U₂CrTl₃S₆ (C2/m) by r2SCAN+rVV10 -> abs(m_spin) on Cr (SOC) 3.47 μB, abs(m_spin) on U (SOC) 2.05 μB, spin contribution to the total magnetic moment with SOC 8.74 μB per formula unit